Computed values

Compound & Space group & Case & measured & Theory & Remark & Formation energy [eV per atom] \\
\hline
hexagonal Cu₃Sn & P6₃/mmc & - & Cu3Sn (ε): formation enthalpy -30 kJ/mol & WC & - & -0.01 \\
InGaTe₂ & - & two-dimensional (2D) nanosheet & - & PET-OMAD-S+D3(BJ) (machine-learned potential) & - & -0.10 \\
hexagonal TaNb₅C₆ & P6̄2m & - & - & rSCAN & doubtful: it includes the strain energy of another functional's geometry & -0.61 \\
Cr3Si-type Zr₃Hg & - & - & - & LDA & - & -0.31 \\
orthorhombic Ga₃AlSb₂As₂ & Amm2 & 1 + 1 superlattice & - & r2SCAN & - & -0.33 \\
monoclinic SnGe₃Te₂Se₂ & Pm & - & - & LDA & doubtful: it includes the strain energy of another functional's geometry & -0.12 \\
monoclinic Fe₂NiPtB₄ & Pm & 1 + 1 superlattice & - & SCAN & doubtful: it includes the strain energy of another functional's geometry & -0.17 \\
In2AsSb & P-4m2 & - & - & PBEsol & - & -0.11 \\
orthorhombic K₂PtSe₂ & Immm & - & - & PET-MAD-S 1.6 (machine-learned potential) & - & -1.09 \\
ZrAlFe4 & Pmma & 2 + 2 superlattice & - & PBE & doubtful: it includes the strain energy of another functional's geometry & -0.22 \\
tetragonal Mg₂ZnCdO₄ & P4̄m2 & 2 + 2 superlattice & - & PBEsol & - & -1.96 \\
orthorhombic ZrSnHf₂O₈ & Cmmm & 1 + 1 superlattice & - & PBEsol & doubtful: it includes the strain energy of another functional's geometry & -3.04 \\
trigonal HfMoCN & P3̄m1 & 4 + 4 superlattice & - & optB88-vdW & doubtful: it includes the strain energy of another functional's geometry & -0.71 \\
monoclinic PdPtNi₂Ge₄ & Pm & 2 + 2 superlattice & - & PBE & - & -0.38 \\
monoclinic Ge₂SSe & Cm & - & - & PBEsol & - & -0.28 \\
tetragonal ThGeTe & I4/mmm & - & - & rev-vdW-DF2 & doubtful: it includes the strain energy of another functional's geometry & -1.05 \\
TaNbW2C2N2 & Pm & 2 + 2 superlattice & - & r2SCAN & - & -0.76 \\
Ca2PbSn5 & Pmmm & - & - & PBE & doubtful: it includes the strain energy of another functional's geometry & -0.37 \\
monoclinic Pb₂Sn₂SeSTe₂ & Pm & 1 + 1 superlattice & - & PBE & - & -0.40 \\
orthorhombic TaWMo & Fmm2 & - & - & SevenNet-l3i5 (machine-learned potential) & - & -0.12 \\
Cu2MnIn & Fm-3m & - & - & PBEsol & - & 0.09 \\
orthorhombic InGa₂N₂Sb & Imm2 & - & - & PW91 & doubtful: it includes the strain energy of another functional's geometry & 0.01 \\
rhombohedral Al₂LaYO₆ & R32 & 1 + 1 superlattice & - & MACE-MPA-0 (machine-learned potential) & - & -3.44 \\
monoclinic Sn₂Ge₂SSeTe₂ & Pm & 2 + 2 superlattice & - & r2SCAN+rVV10 & - & -0.22 \\